Calculated properties

## cesium gold germanide (Cs3AuGe4) [Pmmn], (100) surface plane, 10.7 Å slab
DFT (PBEsol) results
ionization energy: 2.63 eV

## Sb4As2Se2S [C2/m]
DFT-LDA results
density of states within about 0.4 eV of the Fermi energy: 0.198 states/eV per atom

## YPt2Ge [Pnma]
HSE06 hybrid DFT results
calculated E_gap: 0.00 eV

## hafnium titanium tantalum germanide (HfTiTa2Ge2) [I4mm], (100) surface plane, 5.7 Å slab
r²SCAN+SOC results
electron work function: 4.07 eV

## yttrium bismuth oxide (YBiO4) [C2/c], (010) surface plane, 5.5 Å slab
HSE06 hybrid DFT results
calculated Eg (direct): 3.112 eV

## Mg2C3 [C2/m], (010) surface, 7.0 Å film
r2SCAN meta-GGA results
calculated Eg (direct): 2.108 eV

## Ta5GaSi2 [I4/mcm], neutral Ta vacancy (4-fold site), 32-atom cell
r2SCAN meta-GGA results
density of states within about 0.4 eV of the Fermi energy: 0.370 states/eV per atom

## lithium iron bromide (Li2FeBr4) [Cmmm], Cr_Fe defect, 1 of 4 replaced
HSE06 hybrid DFT results
unit-cell parameter a: 7.743 Å
cell length b: 11.29 Å
cell length c: 3.789 Å
doped-site bond distance d_avg, averaged over the 6 nearest neighbours: 2.679 Å
relative change in volume per atom: 0.344 %

## Mg2Y4MnCrB2 [I4/mmm]
DFT (PBEsol) results
remark: doubtful: the cell and its end members may not have kept one structure
mixing energy relative to MgY2CrB and MgY2MnB in the P4/mmm structure: -4.960 meV atom⁻¹

## intermetallic CuAu3Li16 [I4/m]
DFT (PBEsol) results
density of states within about 0.4 eV of the Fermi energy: 0.355 states/eV per atom
mixing energy relative to AuLi4 and CuLi4 in the I4/m structure: 0.334 meV atom⁻¹

## intermetallic Ag6Cu [R-3m], (11-20) surface plane, 5.7 Å slab
HISS results
electron work function: 4.02 eV

## CaAsSe3 [P1], Si_As defect (site 1 of 2), 1 of 6 replaced
HSE06 hybrid DFT results
remark: doubtful
calculated maximum bandgap in the neighbourhood of the Fermi energy: 1.021 eV

## Ta6Ru5Rh, (100) film, about 12 Å thick ({110} on the underlying tetragonal axes), with Mn for the outermost Ru
HSE03 results
remark: doubtful
electron work function: 4.34 eV

## barium strontium calcium oxide (Ba3Sr2CaO6) [P-62m]
r2SCAN meta-GGA results
conduction-band effective mass: 0.65 m_e

## In4PAs2Sb [P1], neutral Cu interstitial, 32-atom cell, from the pure elements
PET-OMat-S (machine-learned potential) results
formation energy: 0.87 eV

## ordered InP0.2As0.8 [Imm2], (100) surface plane, 4.3 Å slab
HSE06 hybrid DFT results
calculated E_gap: 2.27 eV